Calculated properties

Formula	Method	Remark	ΔE for moving the solute from its most stable bulk Rh site to the segregation site (negative = downhill) [eV]
diffusion of C along the fcc Rh Σ5 (310)[001] symmetric tilt GB	RPBE	the same calculation in r2SCAN missed its lab check	-0.70